DFT results

With ωB97M-V//ωB97X-D3(BJ), we obtain for the gas-phase ion-pair formation e⁻ + GeH2(OH) → GeH2⁺ (as loosely held pieces) + OH⁻ + e⁻ (remark: not checked against measurements) a thermochemical onset at 0 K of 10.11 eV.
Calculations on the gas-phase dissociative electron attachment e⁻ + Ni(CO)(PH3) → Ni(PH3)⁻ + CO with B2GP-PLYP-D3(BJ)//ωB97X-D3(BJ) (remark: not checked against measurements; the double hybrid and the other functionals disagree) yield a thermochemical onset at 0 K of 3.31 eV.
Calculations on the dissociative (e,2e) ionization of gas-phase Te(OH) to Te⁺ and neutral OH with PBE0-D3(BJ)//ωB97X-D3(BJ) (remark: not checked against measurements) yield a thermochemical onset at 0 K of 11.58 eV.
With r2SCAN-D4//ωB97X-D3(BJ), we obtain for the gas-phase dissociative electron attachment e⁻ + LaCl3(SMe2) → LaCl2(SMe2) + Cl⁻ (remark: not checked against measurements) a thermochemical onset at 0 K of 1.94 eV.
With PBE0-D3(BJ)//ωB97X-D3(BJ), we obtain for the gas-phase ion-pair dissociation e⁻ + GeHFCl₂ → GeHCl₂⁺ + F⁻ + e⁻ (remark: not checked against measurements) a thermochemical onset at 0 K of 10.09 eV.
With r2SCAN-D4//ωB97X-D3(BJ), we obtain for the gas-phase ion-pair formation e⁻ + Mo(MeCp)(CO) → Mo(MeCp)⁻ + CO⁺ + e⁻ (remark: not checked against measurements; a ground state's spin is unsure) a thermochemical onset at 0 K of 15.25 eV.
Calculations on the gas-phase ion-pair dissociation e⁻ + HfCl₂ → HfCl⁺ + Cl⁻ + e⁻ with PBE0-D3(BJ)//ωB97X-D3(BJ) (remark: not checked against measurements) yield a thermochemical onset at 0 K of 8.65 eV.
Calculations on the gas-phase dissociative ionization e⁻ + MoO2ClI → MoO2Cl⁺ + I + 2 e⁻ with B2GP-PLYP-D3(BJ)//ωB97X-D3(BJ) (remark: not checked against measurements) yield a thermochemical onset at 0 K of 12.22 eV.